Calculated properties

crystal, symmetry, functional, result
triclinic C19H13Cl2NO2S, "P-1, no. 2", r²SCAN+rVV10, electron occupation of the 2p subshell per carbon atom 2.7; VBM-referenced center of mass of the occupied C 2p partial DOS -5.05 eV; electron occupation of the 1s subshell per hydrogen atom 0.7; VBM-referenced center of mass of the occupied H 1s partial DOS -5.73 eV; electron occupation of the 2p subshell per oxygen atom 4.6; VBM-referenced center of mass of the occupied O 2p partial DOS -4.12 eV
trigonal Ge2 La6 S14 Sc1, "P3, no. 143", r2SCAN, electron occupation of the 5d subshell per lanthanum atom 1.7; electron occupation of the 4f subshell per lanthanum atom 0.2; La 4f-band center vs. EF (occupied states) -3.57 eV; electron occupation of the 3d subshell per scandium atom 1.6; electron occupation of the 4s subshell per germanium atom 1.2; Ge 4s-band center vs. EF (occupied states) -11.50 eV
monoclinic C8H8CuN2O6, "P2_1/c, no. 14", r²SCAN+rVV10, electron occupation of the 2p subshell per carbon atom 2.3; VBM-referenced center of mass of the occupied C 2p partial DOS -5.61 eV; electron occupation of the 2p subshell per oxygen atom 4.7; VBM-referenced center of mass of the occupied O 2p partial DOS -4.15 eV
monoclinic Nb2 O12 Sr6 Zn1, "C2/m, no. 12", r2SCAN, electron occupation of the 3d subshell per zinc atom 9.9; VBM-referenced center of mass of the occupied Zn 3d partial DOS -4.29 eV; electron occupation of the 4d subshell per niobium atom 2.6; VBM-referenced center of mass of the occupied Nb 4d partial DOS -4.39 eV; electron occupation of the 2p subshell per oxygen atom 5.2; VBM-referenced center of mass of the occupied O 2p partial DOS -2.46 eV
ScCuZn, P-6m2, r2SCAN, electron occupation of the 3d subshell per scandium atom 2.1; Sc 3d-band center vs. EF (occupied states) -1.79 eV; electron occupation of the 3d subshell per copper atom 9.7; Cu 3d-band center vs. EF (occupied states) -3.14 eV; electron occupation of the 3d subshell per zinc atom 9.9; Zn 3d-band center vs. EF (occupied states) -7.26 eV
orthorhombic B2 Mo1 W1, "Pmc2_1, no. 26", r2SCAN, electron occupation of the 5d subshell per tungsten atom 4.8; W 5d-band center vs. EF (occupied states) -4.13 eV; electron occupation of the 4d subshell per molybdenum atom 5.2; Mo 4d-band center vs. EF (occupied states) -3.92 eV; electron occupation of the 2p subshell per boron atom 2.5; B 2p-band center vs. EF (occupied states) -5.77 eV
tetragonal In5 Ni1 Y1, "P4/mmm, no. 123", r2SCAN, electron occupation of the 4d subshell per yttrium atom 2.4; Y 4d-band center vs. EF (occupied states) -2.52 eV; electron occupation of the 3d subshell per nickel atom 8.9; Ni 3d-band center vs. EF (occupied states) -2.07 eV; electron occupation of the 5s subshell per indium atom 1.1; In 5s-band center vs. EF (occupied states) -5.93 eV
hexagonal Cr1 Mn1 P1, "P-62m, no. 189", r2SCAN, electron occupation of the 3d subshell per chromium atom 5.1; Cr 3d-band center vs. EF (occupied states) -2.10 eV; electron occupation of the 3d subshell per manganese atom 5.7; Mn 3d-band center vs. EF (occupied states) -2.81 eV; electron occupation of the 3p subshell per phosphorus atom 4.1; P 3p-band center vs. EF (occupied states) -4.64 eV
rhombohedral Bi2 Na1 O6 Sb1, "R3, no. 146", r2SCAN, electron occupation of the 6s subshell per bismuth atom 1.8; VBM-referenced center of mass of the occupied Bi 6s partial DOS -8.32 eV; electron occupation of the 6p subshell per bismuth atom 1.3; VBM-referenced center of mass of the occupied Bi 6p partial DOS -3.43 eV; electron occupation of the 5s subshell per antimony atom 0.7; VBM-referenced center of mass of the occupied Sb 5s partial DOS -7.71 eV
tetragonal Bi1 Hf2 Pd9, "P4/mmm, no. 123", r2SCAN, electron occupation of the 6p subshell per bismuth atom 3.1; Bi 6p-band center vs. EF (occupied states) -4.41 eV
cubic Ce1 Co1 Eu1 H6, "F-43m, no. 216", r2SCAN, electron occupation of the 5d subshell per cerium atom 1.9; VBM-referenced center of mass of the occupied Ce 5d partial DOS -4.23 eV; electron occupation of the 4f subshell per cerium atom 1.2; VBM-referenced center of mass of the occupied Ce 4f partial DOS -0.75 eV; electron occupation of the 5d subshell per europium atom 1.6; VBM-referenced center of mass of the occupied Eu 5d partial DOS -4.49 eV
orthorhombic Fe1 Hf1 Sn1, "Cmcm, no. 63", r2SCAN, electron occupation of the 5p subshell per tin atom 3.0; Sn 5p-band center vs. EF (occupied states) -3.70 eV
BaCuO2Cl, Cmcm, r2SCAN, electron occupation of the 3p subshell per chlorine atom 5.8; VBM-referenced center of mass of the occupied Cl 3p partial DOS -1.90 eV
tetragonal Ir4 Mn1, "I4/m, no. 87", r2SCAN, electron occupation of the 3d subshell per manganese atom 5.6; Mn 3d-band center vs. EF (occupied states) -3.01 eV; electron occupation of the 5d subshell per iridium atom 7.9; Ir 5d-band center vs. EF (occupied states) -3.74 eV
monoclinic In1 Rh4 Sb3, "Pm, no. 6", r2SCAN, electron occupation of the 5s subshell per antimony atom 1.5; Sb 5s-band center vs. EF (occupied states) -10.07 eV; electron occupation of the 5p subshell per antimony atom 3.1; Sb 5p-band center vs. EF (occupied states) -4.03 eV
tetragonal Co1 Ge1 Hf4, "P4/mcc, no. 124", r2SCAN, electron occupation of the 5d subshell per hafnium atom 3.0; Hf 5d-band center vs. EF (occupied states) -1.73 eV; electron occupation of the 3d subshell per cobalt atom 7.9; Co 3d-band center vs. EF (occupied states) -2.00 eV; electron occupation of the 4s subshell per germanium atom 1.3; Ge 4s-band center vs. EF (occupied states) -9.04 eV